Q: What does HSE06 hybrid DFT give for W_Ge in diamond-cubic Ge (Fd-3m, cubic) (at the measured lattice, charge -1, spin 1/2, about D2d symmetry, nucleus: Ge with 4 Ge at 2.45 Å, 4.01 Å from the atom with the most spin, mean of 4 alike)?
A: The spin density integrated over the atom's Voronoi cell is 0.017 electrons, the s-orbital spin population in the atom's PAW sphere is 0.005 electrons and the N_p↑ − N_p↓ in the atom's PAW sphere is 0.009 electrons.

Task: estimate the DFT (PBEsol) result for the Zn_Ni–V_Ni center in fcc Ni (lowest-energy structure on the migration pathway) (remark: the same calculation in RPBE missed its lab check).
Answer: defect relaxation volume -1.8 Å3

Q: What does r²SCAN with a full core hole give for the mean spectrum of 8 random O atoms in amorphous In-Ga-Zn oxide (In:Ga:Zn = 2:1:2) (defect-free, quenched sample 5, 1 eV broadening, energy scale calibrated to ZnO's measured peak) (remark: not checked against measurements; a learned potential made the glass)?
A: The cross-section at the top of the only O K-edge NEXAFS peak is 0.94 Mb.

Q: What does r2SCAN meta-GGA give for an In atom (bonded to 5 O; 3.83 Å from the defect) at interstitial H (charge +1; as a hydroxyl; nearest metals In at 2.8 Å, In at 2.9 Å, In at 2.9 Å, In at 3.0 Å and In at 3.0 Å) in amorphous phase of In-Ga-Zn-O with 10:1:1 cation stoichiometry (remark: not checked against measurements; a learned potential made the glass; includes a lasting rearrangement of the glass; without the cell's charged background, about 0.2 eV higher per unit of positive charge; with the core hole its sign may differ)?
A: The initial-state chemical shift of the In 1s binding energy from its mean in the defect-free film is -0.17 eV and the defect-induced initial-state shift in the In 1s binding energy of the same atom is -0.01 eV.

Task: estimate the LAK on r²SCAN geometries result for Zn2SnO4 (P4122) with Zr at 1.5×10²¹ cm⁻³ on 12.5% of Sn sites (non-SOC calculation, ordered array of neutral impurities, host at its undoped r2SCAN lattice constants) (remark: not checked against measurements).
Answer: impurity scattering potential for electrons (rms matrix element times cell volume) at q = 0.81 Å⁻¹ and 1.69 eV from the conduction band edge 45 eV Å³

Task: estimate the r²SCAN molecular dynamics result for one impact of a neutral 25 eV Ar atom on GaN(0001), with three Cl for every four top Ga atoms (incident along the normal, aimed at a point 0.1 Å from the middle of the widest gap between the top atoms, on a line that passes 0.89 Å from Ga 0.1 Å below the top and 0.96 Å from N 0.7 Å below the top, slab at 0 K, depths below the host's highest atom, negative above it) (remark: one trajectory, not a mean).
Answer: potential energy change at 40.8 fs 12.57 eV, potential energy change at 42.7 fs 12.30 eV, potential energy change at 77.6 fs 13.44 eV, potential energy change at 116.9 fs 16.43 eV, potential energy change at 155.8 fs 13.27 eV and potential energy change at 195.1 fs 9.50 eV

Q: What does r²SCAN+rVV10 give for the band of the C-O stretch of CO bonded to Ru (the lower in wavenumber of 2 such; one mode per cell) at the reacting site before the step O-Ru(C5H5)(CO)2* + H2O → O-Ru(OH)(CO)2* + CpH (earlier: RuCpEt(CO)2 binds at O-H and loses Et as C2H6) on α-cristobalite SiO2(101) with 4.9 single silanols per nm² (1.6 nm² cell)?
A: The mean bond length ⟨r⟩ of the stretching bonds is 1.151 Å and the bond-projected interatomic force constant in Cartesian coordinates is 100.0 eV/Å².

Task: estimate the TASK result for the oxygen-vacancy–sulfur complex near the interface of o-Hf0.5Zr0.5O2(100) grown on a-SiO2 (depth into orthorhombic Hf0.5Zr0.5O2 from interface 1: 0.3 Å) (remark: one site in one model; the same calculation in HSE06 missed its lab check).
Answer: Fermi energy, from the orthorhombic Hf0.5Zr0.5O2 VBM, at which charge states +2 and 0 are equally stable 2.01 eV and Fermi energy, from the orthorhombic Hf0.5Zr0.5O2 VBM, at which charge states 0 and -1 are equally stable 4.97 eV

Task: estimate the ωB97M-V//ωB97X-D3(BJ) result for the gas-phase dissociative ionization e⁻ + tmeda → (CH3)2NCH2CH2 + NMe2⁺ (rearranged) + 2 e⁻ (parent molecule: tetramethylethylenediamine).
Answer: 0 K thermochemical limit for the reaction 9.03 eV

Q: What does HSE06 on r²SCAN geometries give for a Zn atom (bonded to 4 O; 2.39 Å from the defect) at two interstitial H from a split H2 (charge 0; as one H on metal and a hydroxyl; the metals nearest to either H are Zn at 1.7 Å, Zn at 1.7 Å, Zn at 2.3 Å, Zn at 2.4 Å and Zn at 2.6 Å) in amorphous InZnO_x (In/Zn = 1/5) (remark: such values missed their lab check; a learned potential made the glass)?
A: The ⁶⁷Zn C_Q is 19.5 MHz.

Task: estimate the r2SCAN meta-GGA result for an extra B atom in amorphous Ti35Al15N50 (in one cell, at the highest saddle of the easiest endless path, with nearby atoms N 1.36, Ti 2.14, Ti 2.21, Ti 2.40 Å away) (remark: a learned potential made the glass; no mode is imaginary here, as the unstable one also moves the host).
Answer: lowest of the three B vibrational frequencies with host atoms fixed 135 1/cm, median of the three boron vibration frequencies in the frozen-host approximation 497 1/cm and ω_max of the three B vibrational modes in the frozen-host approximation 1082 1/cm

Task: estimate the HSE06 + transition-state theory with r²SCAN prefactors result for Cl occupying the oxygen site in underdense a-InGaZnO4 (ρ = 5.24 g cm⁻³) (site-averaged) (remark: a learned potential made the glass; not checked against measurements; only 4 of 8 sites gave a value; a lower hop is often missed; one hop doesn't show how mobile it is).
Answer: log10 of the lowest-barrier hop rate per second, charge +1, Cl moving to another site, at 100 °C -6.9, log10 of the lowest-barrier hop rate per second, charge +1, Cl moving to another site, at 250 °C -1.2 and log10 of the lowest-barrier hop rate per second, charge +1, Cl moving to another site, at 400 °C 2.0

Task: estimate the harmonic transition-state theory on r²SCAN+rVV10//rev-vdW-DF2 result for the step in which adsorbed CH3CH and adsorbed O react to give adsorbed CH3C and adsorbed OH on Rh(100) (remark: the same calculation in rev-vdW-DF2 missed its lab check on barriers).
Answer: log10 of the forward rate coefficient in s⁻¹ per surface site at 200 °C, for unit coverages of the reactants 4.5, log10 of the forward rate coefficient in s⁻¹ per surface site at 300 °C, for unit coverages of the reactants 5.9, log10 of the forward rate coefficient in s⁻¹ per surface site at 400 °C, for unit coverages of the reactants 6.9 and log10 of the reverse rate constant in s⁻¹ at 300 °C, per site at unit coverages -1.0

Task: estimate the r2SCAN meta-GGA result for C on As's site next to a vacancy of B in cubic BAs (F-43m) (charge 0, C3v symmetry, local vibrational mode: the 3rd highest of 5, mostly of atoms other than the defect's C, 2-fold degenerate, in a phonon gap) (remark: another spin is lower in r2SCAN).
Answer: fraction of the mode's kinetic energy on a B atom 1.62 Å from the defect's C atom (largest fraction among 3 such atoms) 0.23, squared amplitude of the normalized mass-weighted eigenvector on a B atom 1.62 Å from the defect C, 2nd largest of 3 such values 0.18, mode KE fraction on one B at 1.62 Å from defect C (3rd highest of 3 values) 0.14, fraction of the mode's kinetic energy on a nearby B atom (largest contribution among 5 such atoms) 0.06, mode kinetic energy fraction on the 2nd-largest contributor of 5 nearby B atoms 0.05 and fraction of the mode's kinetic energy on a nearby B atom (3rd largest contribution among 5 such atoms) 0.04

Task: estimate the DD-PBE0 on HSE06 geometries result for Sr on Hf's site next to Zr on Hf's site in monoclinic HfO2 (P21/c) (charge -1, spin 1/2, about C1 symmetry, nucleus: Hf with 7 O at 2.02 to 2.42 Å, 2.03 Å from the atom with the most spin) (remark: the isotropic part lacks core polarization).
Answer: A_iso(¹⁷⁷Hf) -23.5 MHz and ¹⁷⁷Hf anisotropic hyperfine parameter b (A∥ = a + 2b) -0.88 MHz

Q: What does r2SCAN meta-GGA give for (100) cleavage through a layer of substitutional Cr on Cu sites in Cu (Fm-3m, cubic) (3.92 Cr atoms/nm² (1 per 4 primitive surface cells), charge-neutral supercell, cleaved between atomic layers 1.79 Å apart)?
A: The cleavage stress σ at an opening of 0.25 Å (unrelaxed) is 17.3 GPa, the cleavage stress σ at an opening of 0.45 Å (unrelaxed) is 22.4 GPa, the cleavage stress σ at an opening of 0.58 Å (unrelaxed) is 23.1 GPa, the cleavage stress σ at an opening of 0.65 Å (unrelaxed) is 22.9 GPa, the cleavage stress σ at an opening of 0.9 Å (unrelaxed) is 20.5 GPa and the cleavage stress σ at an opening of 1.4 Å (unrelaxed) is 12.7 GPa.

Task: estimate the PBEsol + transition-state theory with r²SCAN vibrations result for the Pd vacancy on Si-terminated MnP-type PdSi(001) (ideal cut, lowest-energy termination) (remark: the same calculation in r2SCAN missed its lab check on pure metals' adatoms; its lowest form is Si vacancy plus Pd vacancy plus Si adatom; a lower path may exist; a lower form of the defect may exist; may depend on the cell's size; this ideal face wouldn't be stable in equilibrium).
Answer: log10 of the defect diffusivity along [010] in cm²/s at 300 °C -16.7

Task: estimate the DFT (PBEsol) result for HfO2 in the tetragonal P42/nmc structure with Ho replacing 18.8% of the cations, charge-balanced by vacancies on 4.69% of the O sites (fully relaxed, single Hf26Ho6O61 SQS) (remark: not checked against measurements; the tetragonal cell is distorted, and is tetragonal only on average; nearer to cubic than to tetragonal).
Answer: ε_∞ (mean) 4.99

Q: What does binary-encounter-Bethe (BEB) theory on G0W0 levels//ωB97X-D3(BJ) give for gaseous NbI2 (name: niobium diiodide) (remark: not checked against measurements)?
A: The total electron ionization (EI) cross-section maximum is 17.0 Å² and the energy of the electron-impact ionisation cross-section maximum is 54 eV.

Task: estimate the r²SCAN+rVV10//rev-vdW-DF2 result for the surface reaction Al(CH3)2Cl(ads) → Al(CH3)2(ads) + Cl(ads) on IrAl(110) (Al/Ir termination, Al precoverage 3.9 nm⁻²) (supercell area of 1.02 nm²) (remark: the same calculation in rev-vdW-DF2 missed its lab check on clean surfaces' barriers; the clean surface's value is doubtful).
Answer: difference in gas-referenced transition-state energy between the covered and clean surfaces (covered − clean) 0.14 eV

Task: estimate the PBEsol on HSE06 geometries result for an O vacancy with 2 Al in place of 2 Hf beside it (charge 0; 1.3 Å into the monoclinic HfO2 from the interface; nearest its centre are O at 2.1 Å, Al at 2.2 Å and Al at 2.3 Å) in a stack of monoclinic HfO2(001) slab supported on non-crystalline SiO2 (remark: atoms' shifts narrowly missed their lab check; one small model of the interface).
Answer: initial-state O 1s binding energy shift due to the defect, for a single atom 3.7 Å from the defect centre -0.09 eV, initial-state Si 2p binding energy shift due to the defect, for a single atom 3.9 Å from the defect centre -0.02 eV, initial-state O 1s binding energy shift due to the defect, for a single atom 3.9 Å from the defect centre -0.06 eV, initial-state O 1s binding energy shift due to the defect, for a single atom 4.0 Å from the defect centre 0.21 eV, initial-state Hf 4f binding energy shift due to the defect, for a single atom 4.2 Å from the defect centre 0.05 eV and initial-state Hf 4f binding energy shift due to the defect, for a single atom 5.0 Å from the defect centre 0.05 eV

Q: What does RPBE ΔSCF on r²SCAN+rVV10 geometries give for a C atom (in CH3; bonded to 3 H, and to Ta of the surface) of reacted CH3F (split into CH3 (on Ta) and F (on Ta)) on bare cubic TaN(100), distorted (coverage 0.65 per nm²) (remark: not checked against measurements; the thin slab distorts; the surface is metastable, as it has a lower form; the slab is probably too thin, so it may be 0.4 eV off; other products may be lower)?
A: The vacuum-referenced C 1s BE shift (adsorbate-free substrate's work function added) from the gas-phase CH3F value for C with bonds to 3 H and F is -7.13 eV.

Task: estimate the r2SCAN meta-GGA result for oxygen-vacancy–hydrogen complex near the interface of an amorphous Al2O3 film on amorphous SiO2 (1.2 angstroms inside the Al2O3 (amorphous) from interface 2) (remark: one site in one model; a metastable level in HSE06; the passivant doesn't stay bonded at the defect; includes a wider rearrangement of the stack; the same calculation in HSE06 missed its lab check).
Answer: (+2/+1) charge transition level above the VBM of amorphous Al2O3 0.64 eV

Q: What does harmonic transition-state theory on RPBE//rev-vdW-DF2 give for the reaction IrCl(CO)3* → IrCl(CO)2* + CO* on Ir(111) precovered with 6.8 Cl per nm² (1.03 nm² cell) (remark: the layer rearranges into a higher form than its reference, and a lower one may exist; may be too fast, as any rise to the separated fragments isn't counted; the reactant is unbound in this method, so this means little)?
A: The log10 of the forward rate constant in s⁻¹ at 200 °C is 7.5, the log10 of the forward rate constant in s⁻¹ at 300 °C is 8.4 and the log10 of the forward rate constant in s⁻¹ at 400 °C is 9.0.

Task: estimate the HSE06-D3(BJ)//r²SCAN+rVV10 result for the reaction O-H* + WF6 → O-WF5* + HF (first ligand exchange) on hydroxylated α-phase Al2O3(0001) at 5.1 terminal plus 5.1 bridging OH per nm² (cell area 1.37 nm²).
Answer: post-reaction slab LUMO (vs. vacuum, any volatile product removed) -4.84 eV

Task: estimate the rev-vdW-DF2 result for an ordered monolayer of the amine C10H6F17N (R-NH2 → RNH2*, R = 1H,1H,2H,2H-perfluorodecyl) on bare Pd(111) (3.81 molecules per nm², 1 per cell) (remark: this kind of calculation missed its lab check; r2SCAN+rVV10's magnetism here may be an artefact).
Answer: monolayer thickness d between the uppermost atoms of the uncoated substrate and of the molecules, neglecting H 14.2 Å

Q: What does r²SCAN+rVV10 give for a short-circuited SrRuO3(001)/wurtzite GaN(0001)/SrRuO3(001) capacitor with RuO2-terminated electrodes (8 cation layers, ideal cubic perovskite SrRuO3 strained to fit the film, single domain) (remark: not checked against measurements; an electrode reconstructed; an interface reacted)?
A: The P_⊥(mid-film)/P_⊥(bulk) is 97 %.

Q: What does r2SCAN meta-GGA give for an extra Co atom in amorphous HfSiO4 (charge 0, mean over cells) (remark: not checked against measurements; a learned potential made the glass; charge or spin leaves the guest in some cells; an electronic state is unsure)?
A: The migration energy barrier to a distance of 10 Å, referenced to the lowest site is 1.22 eV.

Q: What does RPBE on rescaled r²SCAN geometries give for a freestanding 1.42-nm-thick (100)-oriented thin film of Mo3Al (Pm-3n, cubic) (11-atomic-layer film at 300 K, mixed Al–Mo termination at each surface, current flow along the less conducting <100> direction in the film plane) (remark: not checked against measurements)?
A: The ballistic conductance per unit width is 9.63 G₀/nm, the Sharvin conductance per unit area is 0.520 ×10¹⁵ S/m², the specific ballistic conductance (G/A) divided by its bulk value is 0.923 and the CRTA conductivity divided by the bulk value at identical τ is 0.723.

Q: What does DD-PBE0 give for amorphous indium zinc oxide (In:Zn = 2:1 in atomic ratio) with interstitial oxygen (at a site where it rests at charge 0 as a peroxide ion, with O bonded to Zn at 2.02 Å, In at 2.31 Å, and O bonded to In at 2.12 Å, Zn at 2.15 Å, Zn at 2.16 Å) (remark: a learned potential made the glass; not checked against measurements, and a related check on crystals missed; a single hole may be bound too weakly; one site in one model; includes a lasting rearrangement of the glass; a lower form of another sort isn't counted)?
A: The charge-state transition level (-/2-) under the CBM is 1.30 eV and the charge-state transition level (-/2-) referenced to the VBM is 1.18 eV.

Q: What does rev-vdW-DF2//r²SCAN+rVV10 give for the ligand transfer O* + Hhfac → O-H* + hfac*, which hands hfac to a top Ga atom (originally bonded to 3 O) on Ga2O3(010) (β phase, bare surface) (1.37 nm² supercell) (remark: not checked against measurements; the surface is metastable, as it has a lower form)?
A: The ΔE_rxn from separated reactants to product, lowest-energy surface structure found is -2.89 eV.

Task: estimate the r2SCAN meta-GGA result for the substitutional Cu-Cl pair (both on Mo sites) in Mo (Im-3m, cubic) (supercell of 108 sites, pair 2.40 Å apart on sites 2.73 Å apart, no host atom adjacent to both) (remark: this method missed its lab check on indium's pairs in Cu and Ag).
Answer: E_bind (> 0 attractive, < 0 repulsive) 0.269 eV